Simulation summary

Compound, Symmetry, Case, Method, Remark, Result
gaseous MoCpCl2, -, name: dichloro(cyclopentadienyl)molybdenum, r2SCAN-D4//ωB97X-D3(BJ), "the doublet is spin-contaminated, so the true gap may differ much", electronic energy of the doublet relative to the quartet 0.22 eV
isolated neutral Tc–Hf atom pair, -, "lowest-lying state found, measured from the free-atom dissociation limit", scalar-relativistic r2SCAN, "not checked against measurements; r2SCAN's free Tc atom has a configuration that isn't the lowest in CCSD(T); lacks spin-orbit coupling, which matters here", interaction energy (1.1 Å apart) 122.1 eV; interaction energy (1.2 Å apart) 71.57 eV; interaction energy (1.3 Å apart) 40.78 eV; interaction energy (1.4 Å apart) 21.88 eV; interaction energy (1.5 Å apart) 10.39 eV; interaction energy (1.6 Å apart) 3.623 eV
monoclinic HfO₂, "P2₁/c, monoclinic", "hafnium-site tantalum, charge -1, spin 1, about C1 symmetry, nucleus: Hf with 7 O at 2.06 to 2.24 Å, 4.04 Å from the atom with the most spin", DD-PBE0 on HSE06 geometries, hardly checked against measurements for such a metal; the isotropic part lacks core polarization, isotropic ¹⁷⁷Hf hyperfine coupling a 3.86 MHz; axial ¹⁷⁷Hf hyperfine coupling b (A∥ = a + 2b) 0.33 MHz
HfSiO₄/Si(001) interface with a nearby oxygen vacancy, -, "depth 5.7 Å in a-HfSiO₄ from interface 2, the lower face of Si(001), with 2 Si nearest neighbours", HSE06, one site in one model, "net spin moment (charge state 0) 0.00 μB; shortest distance across the vacancy, Si-Si (charge state 0) 2.39 Å"
bare (111)-oriented rhodium surface, -, "C atom (bonded to O and 2 C, and to Rh of the surface; C-O 1.37 Å, C-C 1.47 to 1.52 Å, C-surface Rh 2.12 Å) of intact adsorbed hexafluoroacetylacetone (enol), coverage = 1.01/nm2", RPBE ΔSCF on r2SCAN+rVV10 geometries, "its lab check passed, but had no case like this", "core-level C 1s binding energy (from the Fermi level, calibrated to one measured line) 285.36 eV"
reaction ZrI₂⁺(g) → ZrI(g) + I⁺(g), -, -, ωB97M-V//ωB97X-D3(BJ), "not checked against measurements; includes a large, rough spin-orbit shift; a ground state's spin is unsure", dissociation energy at 0 K 7.05 eV
ZnGaInO₄, "P2/m, monoclinic", "oxygen divacancy, ordered cations, at the O sites with nearest neighbours 3 In + 1 Zn (d_avg = 2.12 Å) and 3 In + 1 Zn (d_avg = 2.12 Å), spin moment 1 μB in the +1 charge state and 0 μB in the 0 charge state, with the 0 state in a metastable geometry", HISS, one charge is never the lowest (negative U); such values missed their lab check, emission width at 0 K (hole capture at charge 0) 0.41 eV
SiH₃Cl surface species on a CoSi₂(111) slab with silicon termination, -, -, detailed balance with unit sticking on rev-vdW-DF2, this method missed its lab check on binding energies, log10 of the desorption rate constant in s⁻¹ (200 °C) 12.4; log10 of the desorption rate constant in s⁻¹ (300 °C) 12.7; log10 of the desorption rate constant in s⁻¹ (400 °C) 12.9
4H-SiC, -, "antisite silicon on the carbon sublattice complexed with a vacancy on the carbon sublattice, polytype 4H, defect charge +2, local symmetry C1", RPBE at r2SCAN's lattice, -, mean distance from Si to 4 Si neighbours (for the defect's Si) 2.183 Å
the reaction cyclo[C(CC)CCC(CH2)CHCH]* → cyclo[C(CC)CCC(CH)CHCH]* + H* on Ru(10-15), -, -, r2SCAN+rVV10//rev-vdW-DF2, not checked against measurements, reaction energy (each species adsorbed separately) 0.22 eV
Si dangling bond (backed by three O) with P in place of the Si near the interface of nitrided SiO2 on Si(001), -, at a depth of 5.9 Å in amorphous SiO₂ from interface 1, HISS, one site in one model; not checked against measurements, passivation reaction energy (negative if exothermic) exchanging atoms with black P and Si (Fermi level at mid-gap of Si) 0.98 eV
α-Al₂O₃, -, "aluminum-site silicon, charge 0, spin 1/2, about C3 symmetry, nucleus: O with 1 Si at 1.73 Å and 3 Al at 1.88 to 2.10 Å, 1.73 Å from the atom with the most spin, mean of 3 alike", HSE06, this charge is never the stable one, isotropic ¹⁷O hyperfine coupling a -94.0 MHz; axial ¹⁷O hyperfine coupling b (A∥ = a + 2b) -7.58 MHz; net spin on the atom (in its Voronoi cell) 0.050 electrons; net s spin on the atom (in its PAW sphere) 0.010 electrons; net p spin on the atom (in its PAW sphere) 0.031 electrons
the aqueous cleavage of the Al-O bond of [Al(OH)3-OSi(OH)3]⁻ (a cluster model of a silicate of Al) by H2O2 (keeping its O-O bond), -, "3 further explicit waters, etchant at 1 mol/L, a path on which the metal first binds the new group", ωB97M-V/SMD//B3LYP-D4, "this method missed its lab check; includes the metal's uptake of water; the metal may hold too few waters; forms with a further bridge, which can be much lower, were left out", "Gibbs energy of the reactant complex relative to the separated reactants (25 °C) -0.3 kJ/mol; Gibbs energy of the first transition state relative to the separated reactants (Al-O forms and 3 H transfers, 25 °C) 73.0 kJ/mol; Gibbs energy of the first intermediate relative to the separated reactants (with the bond whole and a new group other than water on the metal, 25 °C) 8.9 kJ/mol; Gibbs energy of the second transition state relative to the separated reactants (2 H transfers, 25 °C) 72.2 kJ/mol; Gibbs energy of the second intermediate relative to the separated reactants (with the bond whole and a new group other than water on the metal, 25 °C) 54.3 kJ/mol; Gibbs energy of the product complex relative to the separated reactants (25 °C) 28.6 kJ/mol"
amorphous Ga2O3, -, "O atom (bonded to 3 Ga; 3.78 Å from the defect) at an O vacancy holding one H (charge +1; as H on metal; the missing O was bonded to 3 Ga; nearest metals Ga at 1.8 Å, Ga at 2.0 Å, Ga at 2.3 Å, Ga at 3.1 Å and Ga at 3.2 Å)", HSE06 on r2SCAN geometries, such values missed their lab check; a learned potential made the glass, quadrupole coupling C_Q of ¹⁷O 6.60 MHz
otherwise clean Si(001)-2x1 strained in plane by −1.5%, -, "reaction SiH2* → SiH* + H* (decomposition of an adsorbed fragment; the group's H moves to a surface Si atom that is bonded to its site) bridging neighbouring atoms of two dimers in one row (Si and Si), 2.29 nm² supercell", HSE06-D3(BJ)//r2SCAN+rVV10, "r2SCAN+rVV10 missed its lab check on barriers; a spin crossing wasn't calculated; a state with two lone dangling bonds may have a lower, spin-polarized form", activation barrier 1.08 eV
"methylated amorphous SiO₂ as a model for SiOCH, with 2.8 Si–CH₃ nm⁻² and 1.4 OH nm⁻²", -, "reaction O-H* + SiH2I2 → O-SiH2I* + HI at a full inhibitor layer of (dimethylamino)trimethylsilane (bound by SiMe3(NMe2) + H* → SiC3H9* + C2H7N; 0.7 per nm²), surface cell area 1.45 nm²", HSE06-D3(BJ)//r2SCAN+rVV10, not checked against measurements; one patch of a glass that a learned potential made; the slab may have a lower form, "transition-state energy (relative to the separated reactants) 0.66 eV; activation barrier (from the adsorbed state) 1.45 eV; shift of the transition-state energy by the inhibitor (inhibited less uninhibited surface, each at its best site) 0.57 eV; reaction energy (from the separated reactants to the adsorbed products) -0.30 eV; reaction energy (from the separated reactants to the separated products) 0.10 eV"
amorphous indium gallium zinc oxide with an atomic ratio of In:Ga:Zn = 10:1:1, -, "Ga atom (bonded to 4 O; 3.03 Å from the defect) at interstitial H (charge -1; as H on metal; nearest metals In at 1.9 Å, In at 2.0 Å, Ga at 2.8 Å, Ga at 3.0 Å and In at 3.1 Å)", r²SCAN, "not checked against measurements; a learned potential made the glass; usually not the lowest form at this charge; without the cell's charged background, about 0.2 eV higher per unit of positive charge; with the core hole its sign may differ", initial-state Ga 1s binding-energy shift (relative to its element's mean in the defect-free film) 0.00 eV; initial-state Ga 1s binding-energy shift (relative to the same atom without the defect) -0.19 eV
surface-bound Al(CH₃) on the Al-terminated (001) plane of theta-phase CuAl₂, -, supercell area of 1.46 nm², RPBE//rev-vdW-DF2, not checked against measurements, "mean formation energy per adsorbate (0.7 per nm², against Al(s), CH4(g) and H2(g)) 0.63 eV; mean formation energy per adsorbate (9.6 per nm², against Al(s), CH4(g) and H2(g)) 0.91 eV"
beta-Si₃N₄, -, "native silicon interstitial, charge -1, spin 1/2, about Cs symmetry, nucleus: N with 3 Si at 1.73 to 1.75 Å, 2.96 Å from the atom with the most spin, mean of 2 alike", HSE06, -, isotropic ¹⁴N hyperfine coupling a 3.16 MHz; axial ¹⁴N hyperfine coupling b (A∥ = a + 2b) 1.13 MHz; quadrupole coupling eQVzz/h of ¹⁴N -2.51 MHz; field-gradient asymmetry η 0.03; net spin on the atom (in its Voronoi cell) 0.028 electrons; net s spin on the atom (in its PAW sphere) 0.001 electrons
gas-phase ion-pair formation e⁻ + InMe(OMe) → In(OMe)⁺ + CH3⁻ + e⁻, -, -, CCSD(T)//ωB97X-D3(BJ), not checked against measurements, thermochemical threshold energy at 0 K 8.93 eV
gaseous RuH2Cl, -, name: chlorodihydridoruthenium, ωB97X-D3(BJ), "a species has a lower, rearranged form", zero-point energy 0.416 eV
Al, "Fm3̄m, cubic", "[111] tensile test at a constant confining pressure of 4 GPa, other stresses relaxed, stress and strain measured from the hydrostatically compressed state", r²SCAN, -, strain enthalpy (at 1% tensile strain) 0.7 meV/atom; strain enthalpy (at 2.5% tensile strain) 4.2 meV/atom; strain enthalpy (at 5% tensile strain) 15.8 meV/atom; strain enthalpy (at 7.5% tensile strain) 33.6 meV/atom; strain enthalpy (at 10% tensile strain) 56.5 meV/atom; strain enthalpy (at 12.5% tensile strain) 83.5 meV/atom
gas-phase dissociative ionization e⁻ + MoCpH(CO)2 → MoH(CO)2 + Cp⁺ + 2 e⁻, -, -, r2SCAN-D4//ωB97X-D3(BJ), not checked against measurements; a ground state's spin is unsure, thermochemical threshold energy at 0 K 12.29 eV
the product complex of the gas-phase protolysis IrCl3 + HI → IrCl2I + HCl, -, triplet, PBE0-D3(BJ)//ωB97X-D3(BJ), not checked against measurements; strong spin-orbit coupling is left out, enthalpy at 298 K relative to the separated reactants -103.6 kJ/mol
amorphous ternary oxide containing indium and zinc in a mole ratio of 1 to 2, -, "In atom (neighbours O at 2.13, 2.13, 2.14, 2.27 and 2.29 Å; nearest metal In at 2.98 Å; 2.21 Å from the defect) at an O vacancy (charge +1; the missing O was bonded to 2 In and 2 Zn; nearest metals In at 2.0 Å, Zn at 2.1 Å, In at 2.2 Å, Zn at 2.9 Å and Zn at 3.5 Å)", LAK on r2SCAN geometries, not checked against measurements; a learned potential made the glass; it may ionize in a larger cell; the isotropic part lacks core polarization; this form is never the stable one in HSE06, isotropic ¹¹⁵In hyperfine coupling 858 MHz; principal ¹¹⁵In hyperfine value (smallest in size) 826 MHz; principal ¹¹⁵In hyperfine value (middle in size) 827 MHz; principal ¹¹⁵In hyperfine value (largest in size) 920 MHz
"Ge-H scission by H2O (aq., GeH(SiH₃)₂-H cluster for SiGe)", -, "neat H₂O, direct path not via an adduct, 3 added explicit H₂O", ωB97M-V/SMD//B3LYP-D4, this method missed its lab check, "electronic energy of the reactant complex relative to the separated reactants -19.3 kJ/mol; electronic energy of the transition state relative to the separated reactants (Ge-O forms, Ge-H breaks and 4 H transfers) 149.7 kJ/mol; electronic energy of the product complex relative to the separated reactants 6.7 kJ/mol"
wurtzite AlN with 8.33% Zn and 8.33% Zr on the cation sublattice, -, "(0001) thin film under +1% biaxial strain, one quasirandom Al₄₀Zn₄Zr₄N₄₈ supercell", LDA, the same calculation in r2SCAN+rVV10 missed its lab check, electromechanical coupling kt² 13.2 %
amorphous In-Ga oxide (In:Ga = 3:1), -, "O atom (neighbours Ga at 1.81 Å (which has 5 O), In at 2.08 Å (5 O), In at 2.09 Å (6 O)), defect-free, quenched sample 1, 1 eV broadening, energy scale calibrated to ZnO's measured peak", LAK with a full core hole on r2SCAN geometries, such values missed their lab check; a learned potential made the glass, onset of the O K-edge absorption (where the cross-section reaches 0.25 Mb) 531.95 eV; centroid of the O K-edge absorption (over 528 to 548 eV) 538.77 eV; peak energy of the O K-edge absorption (1st of 3 peaks) 534.8 eV; peak energy of the O K-edge absorption (2nd of 3 peaks) 540.3 eV; peak energy of the O K-edge absorption (3rd of 3 peaks) 543.3 eV
CCCCC* dissociation into CCCC* and C* on Mo(110), -, -, RPBE//rev-vdW-DF2, not checked against measurements, reaction energy (each species adsorbed separately) -0.59 eV
CuAl, C2/m, "Al vacancy, cell with β = 125°", RPBE, not checked against measurements; its lowest form is Cu vacancy plus Cu on Al's site, binding energy (positive if they attract) (Cu vacancy and Cu on Al's site) -0.02 eV
Al(CH₃)₃* + RuF₅* → Al(CH₃)₃F* + RuF₄* on RuAl(100) (Al termination), -, -, harmonic transition-state theory on RPBE//rev-vdW-DF2, DFT didn't follow the whole path, "log10 of the backward rate constant in s⁻¹ (300 °C, per site at unit coverages) -3.2"
amorphous gallium zinc oxide (Ga:Zn = 1:2 in atomic ratio) with interstitial chlorine, -, "relative to ½Cl₂ with E_F at the conduction band minimum, for a site whose q = -1 configuration is chloride, Cl bridging Ga at 2.44 Å and Zn at 2.77 Å", HISS, a learned potential made the glass; not checked against measurements; one site in one model, formation energy (charge -1) -1.87 eV